LaCo4Ru(221) in #65 by PBEsol → work function φ 3.82 eV
TiNb4Te2S6 in P63/mmc, (0001) surface by r2SCAN → work function φ 3.88 eV
PtBe2B2(100) in #41 by r2SCAN → work function φ 4.33 eV
VCoRuSi(112) in #129 by r2SCAN → work function φ 4.53 eV